HISS gives a Si dangling bond (backed by three Si) near the interface of Al2O3 on Si(001) (0.9 Å into the Si from interface 1, the upper (001) face of Si against Al2O3, total charge 0, reaction: Si-H + H2O → Si-OH + H2) (remark: one path at one site in one model; an end point may not be fully relaxed; the path dips below its end; not checked against measurements) a final-state energy minus the summed energies of the separate neutral passivated site and gas-phase H2O molecule of -0.08 eV.
hybrid DFT (HSE06) gives near-interface trivalent silicon (two Si back bonds, one O back bond), SiO2 on Si(001) (1.2 Å into the Si from interface 1, total charge 0, reaction: Si-H + H2O → Si-OH + H2) (remark: one path at one site in one model; the products have a lower arrangement; not checked against measurements) a final-state energy minus the summed energies of the separate neutral passivated site and gas-phase H2O molecule of -0.09 eV.
hybrid DFT (HSE06) predicts that an As dangling bond (backed by one Al, one Ga and one In) near the interface of Al2O3 on As-terminated In0.5Ga0.5As(001) (1.0 Å into the In0.5Ga0.5As from interface 2, the lower As-terminated (001) face of In0.5Ga0.5As against Al2O3, total charge 0, reaction: As-H + H2O → As-OH + H2) (remark: one path at one site in one model; an end point may not be fully relaxed; not checked against measurements) has a final-state energy minus the summed energies of the separate neutral passivated site and gas-phase H2O molecule of 1.21 eV.
DFT (r2SCAN) gives a dangling bond of Ge3≡Ge• type near the Ge(001)/GeO2 interface (0.9 Å into the Ge from interface 1, total charge 0, reaction: Ge-H + H2O → Ge-OH + H2) (remark: one path at one site in one model; the products have a lower arrangement; not checked against measurements) a final-state energy minus the summed energies of the separate neutral passivated site and gas-phase H2O molecule of 0.85 eV.